Computed values

## gaseous Rh(allyl)(CO)2
PBE0-D3(BJ) results
dipole moment: 2.30 D
HOMO energy: -6.64 eV
calculated HOMO-LUMO gap: 4.95 eV
zero-point energy: 229.6 kJ/mol
standard entropy at 298 K: 391 J/(mol K)
harmonic wavenumber of the strongest infrared band: 2104 cm-1

## gaseous ScH(OMe)2, name: hydridodimethoxoscandium
ωB97M-V without VV10//ωB97X-D3(BJ) results
dipole moment: 2.75 D

## gaseous Ti(SiF3)F3
ωB97X-D3(BJ) results
dipole moment: 1.82 D

## gaseous SeF5, name: selenium pentafluoride
ωB97M-V without VV10//ωB97X-D3(BJ) results
dipole moment: 0.95 D

## gaseous SiH2(OMe2), name: (dimethyl ether)dihydridosilicon
ωB97M-V without VV10//ωB97X-D3(BJ) results
dipole moment: 4.80 D

## gaseous AlH2(hmds), name: (bis(trimethylsilyl)amido)dihydridoaluminium
ωB97M-V without VV10//ωB97X-D3(BJ) results
dipole moment: 0.89 D

## gaseous C6H5NH2
ωB97X-D3(BJ) results
dipole moment: 1.51 D

## gaseous CH2I2
PBE0-D3(BJ) results
dipole moment: 1.16 D
HOMO energy: -7.37 eV
calculated HOMO-LUMO gap: 5.45 eV
zero-point energy: 71.5 kJ/mol
standard entropy at 298 K: 309 J/(mol K)
harmonic wavenumber of the strongest infrared band: 1139 cm-1